First-principles data

Task: estimate the r²SCAN+U result for calcium manganite (Pnma).
Answer: mean electron effective mass 0.61 m_e

Q: What does r2SCAN meta-GGA give for lanthanum nickel tin germanide (La2Ni4SnGe3) (P-4m2)?
A: The unscreened plasma energy of free electrons is 4.33 eV, the least unscreened plasma energy over polarisations is 3.51 eV, the lowest plasmon is 14.96 eV, the plasmonic quality −ε1/ε2 at 633 nm is 0.06, the sunlight absorbed by an opaque piece is 45 % and the daylight through a 10 nm film is 36 %.

Q: What does r²SCAN+rVV10 give for thallium gold zirconium selenide (TlAuZrSe3) (P2_1/m)?
A: The nearest neighbours (Au–Se) is 2.54 Å, the nearest neighbours (Zr–Se) is 2.65 Å and the nearest neighbours (Tl–Se) is 3.26 Å.

Task: estimate the r2SCAN meta-GGA result for MoCo2Rh intermetallic (Ama2).
Answer: resistivity times mean free path along worst axis 25.1 ×10⁻¹⁶ Ω m²

Q: What does HSE06 hybrid DFT give for cesium lithium tin selenide (CsLiSnSe2) (C2/m)?
A: The calculated band gap is 1.9 eV.

Task: estimate the r2SCAN meta-GGA result for BaAg2SnGe (P4/nmm).
Answer: unscreened plasma energy of free electrons 4.99 eV, least unscreened plasma energy over polarisations 4.09 eV, lowest plasmon 11.26 eV, plasmonic quality −ε1/ε2 at 633 nm 0.47, sunlight absorbed by an opaque piece 40 % and daylight through a 10 nm film 48 %

Task: estimate the r2SCAN meta-GGA result for TbRhSi3 (I4mm).
Answer: interband ε2 (0.5 eV) 32, interband ε2 (0.75 eV) 38, interband ε2 (1 eV) 31, interband ε2 (1.25 eV) 27, interband ε2 (1.5 eV) 32 and interband ε2 (2 eV) 23

Q: What does HSE06 hybrid DFT give for Co2BaSi2O7 (C2/c)?
A: The calculated band gap is 4.6 eV.

Task: estimate the r²SCAN+U result for barium cobalt vanadate (R-3).
Answer: energy above hull 8 meV/atom and density 4.82 g/cm³

Task: estimate the HSE06 hybrid DFT result for C8H16Cl2O4Pu (P-1).
Answer: calculated least direct gap 2.74 eV

Q: What does r2SCAN meta-GGA give for LiRhZnSn intermetallic (F-43m)?
A: The formation energy is -0.5 eV/atom.

Task: estimate the r2SCAN meta-GGA result for LaCr2Al20 (Fd-3m).
Answer: mean Bader basin volume (La) 21.3 Å³, mean Bader basin volume (Cr) 18.4 Å³ and mean Bader basin volume (Al) 15.9 Å³

Task: estimate the r²SCAN shifted to the HSE06 gap with spin–orbit coupling result for yttrium iridium fluoride (YIrF6) (R-3).
Answer: onset of direct absorption at 1 per μm 4.38 eV, calculated onset above band gap 0.23 eV, onset of direct absorption at 10 per μm 6.83 eV, direct absorption at 589 nm 0.00 per μm and efficiency of an ideal solar cell 0.5 μm thick by direct absorption 0.0 %

Task: estimate the r²SCAN+U result for V2O3F3 (P1).
Answer: electron mass (at 9° from [011]) 3.2 m_e, electron mass (at 17° from a) 5.5 m_e and electron mass (at 26° from the normal to the ac plane) 26 m_e

Task: estimate the r²SCAN+rVV10 result for CrGeTe4 (Imma).
Answer: formation energy -0.1 eV/atom

Q: What does r²SCAN shifted to the HSE06 gap give for Ac(OH)2Cl (Pnma)?
A: The refractive index at 589 nm (along a) is 1.80, the refractive index at 589 nm (along b) is 1.80 and the refractive index at 589 nm (along c) is 1.79.

Task: estimate the r2SCAN meta-GGA result for Hf3Au4Al2 intermetallic (C2/m).
Answer: states at the Fermi level 0.53 per eV per atom

Q: What does r2SCAN meta-GGA give for ZrRh (Cmcm)?
A: The colour CIELAB (L*) is 78, the colour CIELAB (a*) is 0.00, the colour CIELAB (b*) is 3 and the colour CIELAB (C*) is 3.

Task: estimate the r2SCAN meta-GGA result for IrSrTeO6 (P-31c).
Answer: mean Bader basin volume (Sr) 17.8 Å³, mean Bader basin volume (Ir) 12.6 Å³, mean Bader basin volume (Te) 9.1 Å³ and mean Bader basin volume (O) 14.8 Å³

Q: What does r²SCAN+rVV10 give for LaPd3Bi3 (P63/m)?
A: The mean Bader charge (La) is 1.60 e, the mean Bader charge (Pd) is -0.69 e and the mean Bader charge (Bi) is 0.16 e.

Q: What does r2SCAN meta-GGA give for Y2Cu5Zn12 intermetallic (R-3m)?
A: The calculated band gap is 0.0 eV.

Task: estimate the r²SCAN+rVV10 result for SnLi2GeBr6 (R3).
Answer: volume 28 Å³/atom

Task: estimate the r2SCAN meta-GGA result for Mg3Ni6Ga2 intermetallic (Im-3m).
Answer: states at the Fermi level 0.47 per eV per atom

Task: estimate the r²SCAN+rVV10 shifted to the HSE06 gap result for barium strontium lead sulfide (BaSr2PbS4) (Imma).
Answer: refractive index at long wavelengths 2.35, electronic permittivity 5.53, refractive index at 589 nm 2.50, birefringence at long wavelengths 0.010, birefringence at 589 nm 0.016 and Abbe number 12